DFT results

orthorhombic cesium indium bromide (CsInBr<sub>3</sub>) (space group Imm2), -1.5% biaxial strain parallel to (001) / r2SCAN meta-GGA / softest optical mode frequency at q = 0 (negative if unstable) 23.30 cm^-1 / average high-frequency dielectric constant 2.865 / directionally averaged long-wavelength refractive index 1.693
tetragonal CsCuK<sub>4</sub>O<sub>2</sub>Se (space group P4/mmm), +0.75% uniaxial deformation along [001] / DFT (PBEsol) / softest optical mode frequency at q = 0 (negative if unstable) 50.61 cm^-1
RaAlO6I (space group P312) / DFT (PBEsol) / softest optical mode frequency at q = 0 (negative if unstable) 79.63 cm^-1 / average high-frequency dielectric constant 3.415 / directionally averaged long-wavelength refractive index 1.848 / signed birefringence (n<sub>ε</sub> − n<sub>ω</sub>) -0.072
YNbO4 (space group P2/c), at 5 GPa / r2SCAN meta-GGA / softest optical mode frequency at q = 0 (negative if unstable) 146.4 cm^-1 / average high-frequency dielectric constant 4.593 / directionally averaged long-wavelength refractive index 2.143